First-principles data

LiN₃Si₂ [Cmc2₁, #36], neutral silicon vacancy defect, simulation box of 36 atoms
functional: r2SCAN
M_tot per cell: 4 μ_B
highest spin magnetic moment among all atomic sites: 1.062 μ_B

LiMgP [P6̄2m, #189], tellurium on the phosphorus site (next to 3 Li and 6 Mg), 11.1% Te doping
functional: PBE+D2
remark: doubtful
M_tot per cell: 0.041 μ_B
highest spin magnetic moment among all atomic sites: 0.001 μ_B

AlN₅Sc₃Y [Cm, #8], neutral nitrogen self-interstitial, simulation box of 50 atoms
functional: r2SCAN
M_tot per cell: 1 μ_B
highest spin magnetic moment among all atomic sites: 0.143 μ_B

BaI₂Na₄S₂ [P4/mmm, #123], tellurium on the iodine site (4-fold site), 25% Te doping
functional: LDA (VWN)
M_tot per cell: 0.926 μ_B
highest spin magnetic moment among all atomic sites: 0.291 μ_B

YTiAl2O6 [R3], Pb substituting for Al (site 1 of 2), 25% Pb
functional: PBEsol
M_tot per cell: 1 μ_B

AlBMo [C2/c, #15], manganese on the molybdenum site, 1 of 10 replaced
functional: PBEsol
remark: doubtful
M_tot per cell: 0.130 μ_B

Bi₂O₂S [I4/mmm, #139], neutral bismuth vacancy defect, simulation box of 25 atoms
functional: PBE
remark: doubtful: the moment doesn't fit the electron count, so bands are partly filled on this k-mesh
M_tot per cell: 0.611 μ_B
highest spin magnetic moment among all atomic sites: 0.121 μ_B

Al2SeS, Cd substituting for Al (next to 1 Al and 3 S) in a sheet, 4.17% Cd
functional: RPBE
M_tot per cell: 1 μ_B
highest spin magnetic moment among all atomic sites: 0.087 μ_B

BrCs₂Na₂P [P4mm, #99], lead on the sodium site, 12.5% Pb doping
functional: PBE
M_tot per cell: 1 μ_B
highest spin magnetic moment among all atomic sites: 0.104 μ_B

S₈Sn₃Zr [C2/m, #12], antimony on the sulfur site (site 3 of 4), 12.5% Sb doping
functional: r²SCAN+rVV10
remark: doubtful
M_tot per cell: 0.285 μ_B
highest spin magnetic moment among all atomic sites: 0.047 μ_B

MoSe₃TeW [P3m1, #156], bromine on the selenium site (site 1 of 3), 1 of 12 replaced
functional: PBE+D3(BJ)
remark: doubtful
M_tot per cell: 0.117 μ_B
highest spin magnetic moment among all atomic sites: 0.031 μ_B

Al2S3 [Cc], neutral Al vacancy (site 2 of 2), 30-atom cell
functional: PBEsol
M_tot per cell: 0.978 μ_B
highest spin magnetic moment among all atomic sites: 0.361 μ_B

hexagonal Cl₃La, neutral lanthanum vacancy defect, simulation box of 24 atoms
functional: PBE
M_tot per cell: 3 μ_B
highest spin magnetic moment among all atomic sites: 0.367 μ_B

Ba₃MoO₈Ti [R3m, #160], neutral barium vacancy defect (6-fold site), simulation box of 26 atoms
functional: revPBE
M_tot per cell: 2 μ_B
highest spin magnetic moment among all atomic sites: 0.482 μ_B

AlCr₄CuS₈ [F4̄3m, #216], neutral carbon in an interstitial position, simulation box of 28 atoms
functional: vdW-DF
M_tot per cell: 22 μ_B
highest spin magnetic moment among all atomic sites: 2.877 μ_B

Cl₃V, magnesium on the vanadium site in a sheet, 12.5% Mg doping
functional: PBEsol
M_tot per cell: 13 μ_B
highest spin magnetic moment among all atomic sites: 1.643 μ_B

Sc2GaN3 [P-3m1], Cd substituting for Ga, 1 in 4
functional: PBEsol
remark: doubtful
M_tot per cell: 0.289 μ_B
highest spin magnetic moment among all atomic sites: 0.027 μ_B

CLi [Immm, #71], nitrogen on the carbon site, 1 of 16 replaced
functional: PBEsol
remark: doubtful: the moment doesn't fit the electron count, so bands are partly filled on this k-mesh
M_tot per cell: 0.773 μ_B
highest spin magnetic moment among all atomic sites: 0.077 μ_B

alpha-cristobalite-like CO₂, neutral carbon vacancy defect, simulation box of 24 atoms
functional: PBEsol
M_tot per cell: 3.999 μ_B
highest spin magnetic moment among all atomic sites: 0.720 μ_B

InGa3S4 [P3m1], As substituting for S (site 2 of 4), 1 in 16
functional: r²SCAN+rVV10
remark: doubtful: the moment doesn't fit the electron count, so bands are partly filled on this k-mesh
M_tot per cell: 0.803 μ_B
highest spin magnetic moment among all atomic sites: 0.136 μ_B

BiSbTe₃, neutral bismuth vacancy defect in a sheet, simulation box of 20 atoms
functional: PBEsol
remark: doubtful: the moment doesn't fit the electron count, so bands are partly filled on this k-mesh
M_tot per cell: 0.778 μ_B
highest spin magnetic moment among all atomic sites: 0.066 μ_B

luzonite-type Ga₃InN₄, europium on the indium site, 1 of 4 replaced
functional: PBE
M_tot per cell: 6 μ_B
highest spin magnetic moment among all atomic sites: 6.054 μ_B

graphite (C) [P6₃/mmc, #194], neutral carbon self-interstitial, simulation box of 48 atoms
functional: vdW-DF-C09
remark: doubtful
M_tot per cell: 0.249 μ_B
highest spin magnetic moment among all atomic sites: 0.023 μ_B

CO₄Si [P2₁, #4], boron on the carbon site, 1 of 4 replaced
functional: PBEsol
M_tot per cell: 1 μ_B
highest spin magnetic moment among all atomic sites: 0.209 μ_B